Calculations on the (211) face of GaHo in No. 221 with r2SCAN yield an E_vac − EF of 3.15 eV.
Calculations on corundum-type dicobalt trioxide (spin-paired calculation) with r2SCAN yield a V/N of 8.4 Å³/atom.
With r2SCAN, we obtain for the (12-32) face of MoW7 in No. 166 a surface energy σ of 3.64 J m⁻².
With r²SCAN+rVV10, we obtain for Ga2MgLi6 in No. 164 a modulus of elasticity in shear of 20 GPa and a tensile modulus of 49 GPa.
Calculations on BeCd2O3 in No. 36 with derived from HSE06, and from the study of self-trapping (r²SCAN, with the carrier's self-interaction removed), with any spin-orbit correction yield a theoretical energy gap, corrected for any spin-orbit coupling, minus the depth of the self-trapped hole (STH) state measured from the VBM of 1.59 eV.
Calculations on CuAu-I AlInAs2 with r²SCAN+rVV10 yield a total magnetic moment per atom of 0.00 μ_B/atom.
With r2SCAN, we obtain for RuRh36Sn23 in R3 a maximum local moment m_max of 1.85 μB, a magnetic polarization J of 0.04 T, a magnitude of the spin polarization at the Fermi level of 0.00 % and an E(lowest non-FM order) − E(FM) of 10 meV per magnetic atom.
With r²SCAN+rVV10, we obtain for Nb2Te3 in C2/m (no spin) a ρ of 7.62 g/cc, an atomization energy per atom of 4.75 eV/atom and a DOS at the Fermi level of 0.406 per eV per atom.
Calculations on CrSr8Ba7O16 in No. 12 with r²SCAN0 yield a V/N of 18.4 Å³/atom.
With r²SCAN+U, we obtain for Zn2FeAlTi2P6O24 in No. 146 a ρ of 3.43 g/cc and a ΔE vs. competing phases of 7 meV atom⁻¹.
With r2SCAN, we obtain for Al2Cu2Te3Se in No. 5 a total magnetic moment per atom of 0.00 μ_B/atom.
When Ti0.5Al0.5N (alloy) is measured, the Young's modulus is 450 GPa (film, sputtered coating, approximate value, residual stress -1.5 GPa). Calculations on AlTiN2 in R-3m with LDA yield a modulus of elasticity in shear of 215 GPa and a tensile modulus of 519 GPa.